- adsorbate-free Mo (110) facet, F atom (bonded to C; F-C 1.38 Å; one of 3 alike) of intact adsorbed hexafluoroacetylacetone (enol), at a coverage of 0.89/nm²: r2SCAN ΔSCF on r2SCAN+rVV10 geometries (remark: its lab check passed, but had no case like this) F 1s binding energy (referenced to the Fermi level, calibrated to one measured line) 687.59 eV
- Si(100)-p(2×2) (bare surface, buckled dimers), BCl3 adsorbed, 1.18 nm² supercell, gas pressure 10 Pa: transition-state theory on r2SCAN+rVV10 log10(θ) at adsorption-desorption equilibrium for the intact molecule, 250 °C, reactions ignored -3.4